- GeSe<sub>2</sub> glass, reaction Se-Se + H2 → Se-H + H-Se of one molecule with one Se-Se bond, representative site, Se–Se bond 2.34 Å, attacked Se bound to 1 Se and 1 Ge, leaving Se bound to 1 Se and 1 Ge at 102° to the bond: rev-vdW-DF2 on r2SCAN+rVV10 geometries (remark: barely checked against measurements; a learned potential made the glass; other bonds change too; probably about 0.2 eV too low, to judge by coupled cluster on molecules) barrier height ΔE‡ relative to the infinitely separated molecule and glass 1.72 eV, reaction barrier measured from the molecule's most stable state beside the bond 1.56 eV
- (-111) surface of monoclinic HfO<sub>2</sub>, hydroxylated with 2.3 terminal and 2.3 bridging OH per nm², reaction O-H* + SiH2(NHtBu)2 → O-SiH2(NHtBu)* + tBuNH2 (first ligand exchange), cell area 1.31 nm²: HSE06-D3(BJ)//r2SCAN+rVV10 (remark: r2SCAN+rVV10 missed its lab check on barriers; the saddle may be that of another motion) ΔE<sub>TS</sub> (vs. separated reactants) -1.22 eV, activation energy of the back reaction from an intermediate 0.25 eV
- Si<sub>52</sub>N<sub>56</sub>H<sub>16</sub> model of Si-rich a-SiN:H with 13% hydrogen content, reaction Si-N + HCl → Si-Cl + H-N of one molecule with one Si-N bond, one bond picked for low E<sub>TS</sub>, r = 1.78 Å, attacked Si coordination: 3 N + 1 Si, leaving N coordination: 3 Si at 103°/113° to the bond: r2SCAN on r2SCAN+rVV10 geometries (remark: barely checked against measurements; the glass is a bond-switching model; probably about 0.2 eV too low, to judge by coupled cluster on molecules; the attacked bond doesn't fully break) barrier height ΔE‡ relative to the infinitely separated molecule and glass 0.05 eV, reaction barrier measured from the molecule's most stable state beside the bond 0.14 eV
- amorphous GeSe, reaction Ge-Ge + HCl → Ge-Cl + H-Ge of one molecule with one Ge-Ge bond, at one 2.5 Å bond picked as typical, with the attacked Ge bonded to 3 Se and 1 Ge, and the leaving Ge to 4 Ge at angles of 82°, 107° and 112° to the bond: r2SCAN+rVV10 (remark: barely checked against measurements; a learned potential made the glass; other bonds change too; probably about 0.2 eV too low, to judge by coupled cluster on molecules) barrier height ΔE‡ relative to the infinitely separated molecule and glass 1.63 eV, reaction barrier measured from the molecule's most stable state beside the bond 1.09 eV
- amorphous Al2SiO5, reaction Si-O + H2 → Si-H + H-O of one molecule with one Si-O bond, at one 1.61 Å bond picked as typical, with the attacked Si bonded to 4 O, and the leaving O to 2 Si at an angle of 144° to the bond: r2SCAN on r2SCAN+rVV10 geometries (remark: barely checked against measurements; a learned potential made the glass; other bonds change too; probably about 0.2 eV too low, to judge by coupled cluster on molecules; the search is unsure in glasses with a metal) barrier height ΔE‡ relative to the infinitely separated molecule and glass 2.77 eV, reaction barrier measured from the molecule's most stable state beside the bond 2.81 eV
- porous OSG (SiCOH) with CH3/Si = 2/3 (Si<sub>27</sub>C<sub>18</sub>O<sub>45</sub>H<sub>54</sub> cell), reaction Si-CH3 + HBr → Si-Br + CH4 of one molecule with one Si-CH3 bond, for one representative 1.84 Å Si–C bond, attacked Si coordinated by 3 O and 1 C, leaving C by 3 H and 1 Si, at 110°, 110° and 112° to the breaking bond: r2SCAN+rVV10 (remark: barely checked against measurements; the glass is a bond-switching model; probably about 0.2 eV too low, to judge by coupled cluster on molecules) barrier height ΔE‡ relative to the infinitely separated molecule and glass 1.60 eV, reaction barrier measured from the molecule's most stable state beside the bond 1.93 eV
- dimerized Si(100)-(2×1) with one terminal Si-H bond per dimer atom, etch step (*Si)2(*SiH)SiH + Br(g) → (*Si)2(*SiH)Si• + HBr(g) (Br• taking H), cell area 1.18 nm²: r2SCAN+rVV10 (remark: this method missed its lab check on barriers; a barrierless path may exist; a lower path may exist; semilocal DFT tends to lower or remove radicals' barriers; the saddle may be that of another motion; without the halogen atom's spin-orbit coupling) ΔE<sub>TS</sub> vs. isolated reactants -0.81 eV
- borophosphosilicate glass with three B and two P to 14 Si (modelled as Si28B6P4O75), reaction B-O + HBr → B-Br + H-O of one molecule with one B-O bond, at one 1.35 Å bond picked for a low product, with the attacked B bonded to 3 O, and the leaving O to 1 B and 1 Si at an angle of 134° to the bond: r2SCAN on r2SCAN+rVV10 geometries (remark: barely checked against measurements; the glass is a bond-switching model; probably about 0.2 eV too low, to judge by coupled cluster on molecules; the attacked bond doesn't fully break) barrier height ΔE‡ relative to the infinitely separated molecule and glass 1.12 eV, reaction barrier measured from the molecule's most stable state beside the bond 0.64 eV
- hydroxylated (0001) surface of α-Al<sub>2</sub>O<sub>3</sub> with a bridging OH density of 15.3 nm⁻², reaction O-AlEt2* + O3 → O-AlEt(CH2CH2-OOOH)* (oxidant's insertion; following O-H* + AlEt3 → O-AlEt2* + C2H6; the grafted Al is bonded to one O and one OH of the surface), 1.37 nm² supercell: RPBE//r2SCAN+rVV10 (remark: not checked against measurements; a barrierless path may exist; a lower path may exist; one determinant describes ozone poorly) energy of the transition state above the separated reactants 0.22 eV, activation energy of the reverse reaction 1.70 eV
- hydroxylated anatase TiO<sub>2</sub>(001) surface with a terminal OH density of 4.7 nm⁻², reaction (O)2Ti(NMe2)2* + H2O → (O)2Ti(NMe2)(OH)* + HNMe2 (co-reactant's ligand exchange; following O-H* + Ti(NMe2)4 → O-Ti(NMe2)3* + HNMe2 and then O-H* + O-Ti(NMe2)3* → (O)2Ti(NMe2)2* + HNMe2; the grafted Ti is bonded to two O of the surface), 1.28 nm² supercell: rev-vdW-DF2//r2SCAN+rVV10 (remark: r2SCAN+rVV10 missed its lab check on barriers; the starting fragment isn't quite the equation's) energy of the transition state above the separated reactants -0.10 eV, reverse barrier (largest rise from a minimum to a saddle) 0.97 eV, overall energy barrier including desorption (largest rise from any state to a later one) 0.84 eV
- SiO<sub>2</sub>(101) surface (α-cristobalite) bearing 4.9 OH/nm² as single silanols, reaction O-W(NtBu)2(NMe2)* + O3 → O-W(NtBu)2(NMeCH2-OOOH)* (oxidant's insertion; following O-H* + W(NtBu)2(NMe2)2 → O-W(NtBu)2(NMe2)* + HNMe2; the grafted W is bonded to one O of the surface), 1.63 nm² supercell: rev-vdW-DF2//r2SCAN+rVV10 (remark: not checked against measurements; a higher saddle may lie on the way; a lower path may exist; one determinant describes ozone poorly) energy of the transition state above the separated reactants -0.26 eV, activation energy of the reverse reaction 1.47 eV
- amorphous GeS2, reaction Ge-S + HCl → Ge-Cl + H-S of one molecule with one Ge-S bond, lowest found in a search over such bonds: PBE0-D3(BJ) on r2SCAN+rVV10 geometries (remark: barely checked against measurements; a learned potential made the glass; probably about 0.2 eV too low, to judge by coupled cluster on molecules; the molecule may have easier ways to react; the attacked bond doesn't fully break) barrier height ΔE‡ relative to the infinitely separated molecule and glass -0.09 eV